crystal & symmetry & case & functional & remark & result & measured \\
\hline
CdAs & Pbca & (001) surface, 8.2 Å film & PBE & - & surface energy 0.33 J/m² & - \\
(11$\bar{2}$0)-oriented Ga$_{4}$AlN$_{3}$P$_{2}$ surface & R3m & slab thickness = 6.8 Å & r2SCAN & - & calculated band gap 1.64 eV & - \\
HfZrC2 & R-3m & - & PBE & - & density of states within about 0.4 eV of the Fermi level 0.151 states/eV per atom & - \\
SnSiO4 & P2 & - & r2SCAN & - & lattice constant a 5.114 Å; lattice constant b 5.654 Å; lattice constant c 9.742 Å; density 3.738 g/cm³; mean distance to the nearest neighbour 1.704 Å; β of the conventional cell 94.16 ° & - \\
GeSi$_{4}$C & P3m1 & neutral vacant C site (Va$_\text{C}$), simulation box of 24 atoms & PBEsol & - & mean outward shift of the defect site's first shell of neighbours -1.320 Å; largest shift of a host atom 1.320 Å & - \\
MoSeTe & P3m1 & atomically thin sheet, 4L & HSE06@PBE & - & calculated smallest direct gap 1.322 eV & - \\
SrLa & P$\bar{6}$m2 & - & PBEsol & - & calculated band gap 0.00 eV & - \\
(0 1 0)-oriented BiSbSe$_{3}$ surface & Cc & slab thickness = 7.5 Å & rSCAN & - & electron affinity 4.11 eV & - \\
(1 0 0)-oriented MgZnO$_{2}$ surface & Pmn2$_{1}$ & slab thickness = 8.2 Å & PW91 & - & electron affinity 3.36 eV & - \\
(11$\bar{2}$0)-oriented ScInAlN$_{3}$ surface & P3m1 & slab thickness = 6.2 Å & PBE & doubtful: it includes the strain energy of another functional's geometry & surface energy 1.96 J/m² & - \\
(10$\bar{1}$0)-oriented InAlN$_{2}$ surface & R$\bar{3}$m & slab thickness = 4.5 Å & HSE06 & - & calculated band gap 0.00 eV & Al0.5In0.5N (alloy, wurtzite, P63mc): optical gap = 2.56 eV (film, sputtered on sapphire, degenerate n-type 10^20-10^21 cm-3, Burstein-Moss shifted) \\
BeNi$_{3}$Al$_{2}$ & - & (010)-oriented slab, approx. thickness: 12 Å, orientation: {110} (parent cubic basis), substitution: In for outermost Al & PBE & - & density of states within about 0.2 eV of the Fermi level 0.550 states/eV per atom & - \\